First-principles data

MoSSe (space group Cm, No. 8) by r2SCAN+rVV10 → volume 19.4 A^3/atom
3R-S2W, free-standing 2D crystal, 2 layers thick by r2SCAN+rVV10 → directionally averaged hole effective mass (harmonic mean) 0.845 m0
epsilon-Cu3Sb (space group Pmmn), (100) surface, 4.3 Å film by r2SCAN → E_vac − E_F 4.27 eV
Sb2Se2Te (space group R-3m, No. 166), P substituting for Te, substituted fraction x = 1/7 by PBE+D3(BJ) → unit-cell parameter a 4.070 Å, unit cell dimension c 28.50 Å, mean distance between the dopant and its 6 nearest neighbours 2.877 Å, atomic volume change ΔΩ/Ω_0 -2.219 %
ordered WS1.5Se0.5 (space group Pm, No. 6), free-standing 2D crystal, 2 layers thick by r2SCAN+D3(BJ) (remark: doubtful) → ionization potential (IP) 5.38 eV
AgGeHf (space group I4/mmm, No. 139), neutral Ag on the Ge site, vs. pure elements, 30 atoms/cell by PBE (remark: doubtful: it includes the strain energy of another functional's geometry) → energy of formation 1.89 eV
ordered CuIn0.5Al0.5Se2 (space group I-4, No. 82), neutral vacancy on the In sublattice, vs. pure elements, 32 atoms/cell by PBE → energy of formation 2.30 eV
ordered SnSe1.25S0.75 (space group Cm, No. 8) by PBE → average distance between S and its 3 nearest neighbours 2.623 Å, average distance between Se and its 3 nearest neighbours 2.740 Å
W(1 1 0) surface (space group Im-3m, No. 229), 11.2 Å thick film by PBEsol → E_vac − E_F 4.84 eV; vs measured: work function 5.18 eV (single crystal, (110) face, extrapolated to 0 K from 1845-2136 K, thermionic)
MoN (space group P63/mmc, No. 194), W substituting for Mo (site 1 of 2), doped at 1 in 16, biaxially strained by -0.8% in the (0001) plane by PBEsol → substitutional energy 0.19 eV
GeI2LaY (space group R3m, No. 160), free-standing 2D crystal, 1 layer thick by r2SCAN (remark: doubtful) → CBM depth below vacuum 4.47 eV
ordered In0.5Ga0.5Se (space group P-3m1, No. 164) by PBE+D3(BJ) → volume 26.9 A^3/atom
AlTaO4 (space group C2/m), (001) surface, 12.3 Å film by MACE-MPA-0 (machine-learned potential) → γ_surf 0.77 J m⁻²
PdS6Ta2 (space group C2/m, No. 12) by PBE+D3(BJ) → DOS near E_F (about ±0.2 eV) 0.143 states/eV per atom
4H-Ag (space group P63/mmc), (0001) surface, 16.5 Å film by LDA (VWN) → DOS near E_F (about ±0.2 eV) 0.293 states/eV per atom
PdSn (space group Pnma), (100) surface, 12.3 Å film by LDA (remark: doubtful) → DOS near E_F (about ±0.2 eV) 0.378 states/eV per atom
AuInO2 (space group R-3m, No. 166), neutral native Au interstitial, vs. pure elements, 28 atoms/cell by AM05 (remark: doubtful: it includes the strain energy of another functional's geometry) → energy of formation 2.48 eV
CSi7 (space group P-43m, No. 215), neutral Cu interstitial defect, 32-atom supercell by LDA → DOS near E_F (about ±0.4 eV) 0.185 states/eV per atom
ordered Ta0.5Nb0.5C (space group P4/mmm, No. 123) by PBEsol → DOS near E_F (about ±0.4 eV) 0.337 states/eV per atom
epsilon-NTi2(1 0 0) surface (space group P42/mnm, No. 136), 5.0 Å thick film by LDA → DOS near E_F (about ±0.2 eV) 1.519 states/eV per atom
W3MoS6Se2 (space group Cm) by PBE+D3(BJ) → avg. interlayer spacing 6.132 Å
ordered Hf0.5Zr0.5S2 (space group P2/m, No. 10) by PBE+D3(BJ) → volume 21.7 A^3/atom
WC-type NbN (space group P-6m2), (11-20) surface, 8.9 Å film by PBEsol (remark: doubtful: it includes the strain energy of another functional's geometry) → γ_surf 3.19 J m⁻²
CsKSe3 (space group Cmc21, No. 36) by LDA → formation energy per atom -0.84 eV per atom